monoclinic InGa4As5(010) surface (#8), film thickness 4.1 Å
functional: DFT-HSE06
specific surface energy: 0.48 J/m^2

triclinic GaAl4BP6 (#1)
functional: revTPSS
theoretical largest energy gap near the Fermi level: 1.126 eV
theoretical electronic gap between occupied and empty levels: 1.126 eV

orthorhombic Ni3P(001) surface (#63), film thickness 13.1 Å
functional: HISS
density of states within about 0.2 eV of the Fermi energy: 0.339 states/eV per atom

monoclinic K2HgCl4(001) surface (#12), film thickness 6.9 Å
functional: DFT-HSE06
specific surface energy: 0.10 J/m^2